First-principles data

Q: What does PBE give for the (001) surface of WMo [Imma] (8.9 Å film)?
A: The surface energy is 3.1 J/m².

Q: What does LDA give for the (11-20) surface of WMoN2 [P3m1] (7.0 Å film)?
A: The surface energy is 2.9 J/m².

Q: What does LDA give for the (11-20) face of BaHfO2 [R3m, #160] (3.7 Å slab) (remark: doubtful)?
A: The surface energy is 0.4 J/m².

Q: What does PET-OMAD-S (machine-learned potential) give for the (100) face of Al2Cd [I4/mmm, #139] (6.1 Å slab)?
A: The surface energy is 0.8 J/m².

Q: What does PBEsol give for the (0001) face of C2Zr3 [R-3c, #167] (5.4 Å slab)?
A: The surface energy is 2.6 J/m².

Q: What does PBEsol give for the (110) face of CCr2NNb2 [P4mm, #99] (4.3 Å slab) (remark: doubtful)?
A: The surface energy is 2.2 J/m².

Task: estimate the LDA result for the (111) surface of fluorite-type Al2Cu [Fm-3m] (16.5 Å film) (remark: doubtful: it includes the strain energy of another functional's geometry).
Answer: surface energy 1.4 J/m²

Q: What does PBE give for the (010) face of FeNi2Ti2Zr [P21/m, #11] (4.1 Å slab) (remark: doubtful: it includes the strain energy of another functional's geometry)?
A: The surface energy is 1.9 J/m².

Q: What does PBEsol give for the (10-10) surface of TiNb3Ru6Al2 [P-3m1] (7.5 Å film)?
A: The surface energy is 2.9 J/m².

Q: What does MACE-MPA-0 (machine-learned potential) give for the (100) face of tetragonal zirconium dioxide (10.8 Å slab)?
A: The surface energy is 0.8 J/m².
Experiment gives ZrO2 (tetragonal, P42/nmc) a mean surface energy of 0.9 J/m² (nanostructure, surface enthalpy, nanocrystalline samples, area from XRD crystallite size, oxide melt solution calorimetry).

Task: estimate the LDA result for the (11-20) face of CuInNi [P3m1, #156] (6.5 Å slab) (remark: doubtful: it includes the strain energy of another functional's geometry).
Answer: surface energy 1.4 J/m²

Task: estimate the PBE result for the (10-10) surface of Hf2ZrC3 [P-3m1] (11.4 Å film).
Answer: surface energy 3.8 J/m²

Task: estimate the optB88-vdW result for the (100) face of Cu2Sb2Sr [P4/nmm, #129] (4.5 Å slab) (remark: doubtful: it includes the strain energy of another functional's geometry).
Answer: surface energy 0.6 J/m²

Task: estimate the LDA result for the (100) face of Mg3NP [Pnma, #62] (11.8 Å slab) (remark: doubtful: it includes the strain energy of another functional's geometry).
Answer: surface energy 1.4 J/m²

Q: What does PET-MAD-S 1.6+D3(BJ) (machine-learned potential) give for the (111) face of vacancy-ordered double perovskite cesium hexaiodostannate (20.0 Å slab)?
A: The surface energy is 0.1 J/m².

Task: estimate the PBE result for the (110) face of IrRu [P4/mmm, #123] (3.8 Å slab).
Answer: surface energy 3.0 J/m²

Task: estimate the r2SCAN result for the (001) face of C49-titanium disilicide (8.9 Å slab) (remark: doubtful: it includes the strain energy of another functional's geometry).
Answer: surface energy 1.7 J/m²

Task: estimate the SevenNet-0 (machine-learned potential) result for the (100) surface of rutile VO2 [P42/mnm] (6.9 Å film).
Answer: surface energy 0.7 J/m²

Task: estimate the PBEsol result for the (11-20) face of AlGa2P3 [P3m1, #156] (5.8 Å slab) (remark: doubtful: it includes the strain energy of another functional's geometry).
Answer: surface energy 1.0 J/m²

Q: What does MACE-MPA-0+D3(BJ) (machine-learned potential) give for the (010) surface of YSc2N3 [Immm] (4.6 Å film)?
A: The surface energy is 1.4 J/m².

Q: What does PBE give for the (010) face of ordered TaAs0.5P0.5 [Imm2, #44] (3.4 Å slab)?
A: The surface energy is 1.8 J/m².

Q: What does r2SCAN give for the (010) face of CoGe2Ni [Pmn21, #31] (5.3 Å slab)?
A: The surface energy is 2.3 J/m².

Q: What does PET-MAD-S 1.6+D3(BJ) (machine-learned potential) give for the (100) face of ordered InTe0.5S0.5 [Pmn21, #31] (6.3 Å slab)?
A: The surface energy is 0.7 J/m².

Task: estimate the revPBE+D3(BJ) result for the (11-20) face of rhombohedral antimony (6.6 Å slab) (remark: doubtful: it includes the strain energy of another functional's geometry).
Answer: surface energy 0.8 J/m²